DFT results

crystal & space group & case & method & remark & result \\
\hline
IBr & Cmcm & - & optB88-vdW & doubtful: it relaxed to a cell whose proportions differ from the given one's by over 8% & mean atomic volume 38 Å³ per atom \\
intermetallic HfZrIn & P4/nmm & (110)-plane biaxial strain: -2.4% & r2SCAN meta-GGA & - & softest optical mode frequency at q = 0 (negative if unstable) 74.11 cm⁻¹ \\
rock-salt KF & - & (111)-plane biaxial strain: +1.6% & PBEsol+D3(BJ) & - & E$_{strained}$ − E$_{unstrained}$ 1.242 meV atom⁻¹; mean biaxial stress (tension positive) 0.851 GPa \\
LaCu2Au & P4/mmm & on the lattice of LaPd2Au & PET-OMAD-S (machine-learned potential) & without LO-TO splitting & maximum zone-center phonon frequency (no LO-TO splitting) 136 cm⁻¹ \\
RbMg$_{4}$SbBi$_{2}$ & P4/mmm & - & SevenNet-l3i5 (machine-learned potential) & - & K$_{0}$ 18 GPa \\
magnesium nickel thorium nitride MgNiTh$_{2}$N$_{4}$ & Pmm2 & shear strain of +1.5% between the [001] and [100] directions & DFT (PBEsol) & - & mean density of states in a window of roughly ±0.2 eV centred on E$_{F}$ 0.252 states/eV per atom; E$_{strained}$ − E$_{unstrained}$ 0.370 meV atom⁻¹; shear stress 0.546 GPa \\
Ag2GeSTe2 & Cmc21 & - & HISS & - & computed direct band gap 1.169 eV \\
zinc-blende BeS & F-43m & -1.5% biaxial strain in the (111) plane, other dimensions held & QSGW & - & computed direct band gap 7.743 eV \\
BiSbAlS$_{4}$Br & Cm & (001)-plane biaxial strain: -0.8% & DFT-LDA & - & E$_{strained}$ − E$_{unstrained}$ 0.924 meV atom⁻¹; mean biaxial stress (tension positive) -0.787 GPa \\
AlBN$_{2}$ & Pm & +2% [100] uniaxial strain, lateral dimensions fixed & RS-DDH & - & computed E$_{g}$ 3.4 eV \\
Hf$_{2}$CSb & P6$_{3}$/mmc & - & MS1 & - & mean atomic volume 17 Å³ per atom \\
BaBeGeO4 & Cm & - & HSE06 hybrid DFT & - & ⟨d⟩ from the Ge site to its 4 NNs 1.743 Å \\
lead zinc tin selenide Pb$_{2}$ZnSnSe$_{4}$ & P2/m & - & DFT (PBEsol) & - & Debye temperature from elastic constants 199.8 K \\
Rb$_{2}$CAs$_{2}$ & C2/m & - & PET-OMat-S (machine-learned potential) & - & softest optical mode frequency at q = 0 (negative if unstable) 14.87 cm⁻¹ \\
In$_{5}$N$_{2}$PAs$_{2}$ & R3m & (0001)-plane biaxial strain: +0.8% & r2SCAN meta-GGA & - & mean atomic volume 23 Å³ per atom \\
hafnium telluride HfTe$_{2}$ & P$\bar{3}$m1 & at a pressure of 1 GPa & r²SCAN+D3(BJ) & - & softest optical mode frequency at q = 0 (negative if unstable) 99.42 cm⁻¹ \\
lanthanum yttrium oxide La$_{2}$YO$_{3}$ & P$\bar{3}$m1 & (0001)-plane biaxial strain: -1.2% & HSE06 hybrid DFT & without LO-TO splitting & maximum zone-center phonon frequency (no LO-TO splitting) 398 cm⁻¹ \\
ordered Ta$_{2}$Ge$_{0.5}$Si$_{0.5}$ & I422 & constrained to the Hf$_{4}$GeSi lattice & DFT (PBEsol) & - & mean density of states in a window of roughly ±0.2 eV centred on E$_{F}$ 0.627 states/eV per atom; ħω_p (directional average) 3.237 eV; basal-plane Drude plasma energy ħω_p 2.883 eV; intraband plasma frequency ω$_{p}$ (E ∥ c) 3.848 eV; ρ × λ (directional average) 17.92 10⁻¹⁶ Ω m²; bulk resistivity × MFP, basal plane 20.93 10⁻¹⁶ Ω m² \\
TaMoSi2 & Pmm2 & - & MS1 & - & computed E$_{g}$ 0.0 eV \\
K$_{4}$HClBr$_{2}$ & P2/m & (001)-plane biaxial strain: +2.25% & DFT (PBEsol) & - & ε(0) 8 \\
SrZnC2O6 & R-3 & - & r²SCAN+D3(BJ) & - & computed E$_{g}$ 4.7 eV \\
MgB2GeO6 & R-3 & - & HLE16 & - & computed E$_{g}$ 5.2 eV \\
intermetallic Sc$_{3}$HfZr$_{2}$Ni$_{6}$ & C2/m & (001)-plane biaxial strain: +2% & vdW-DF-cx & - & mean density of states in a window of roughly ±0.4 eV centred on E$_{F}$ 0.888 states/eV per atom \\
TiMnRhSi & F-43m & - & PBEsol+SOC & - & electron effective mass 0.57 m₀ \\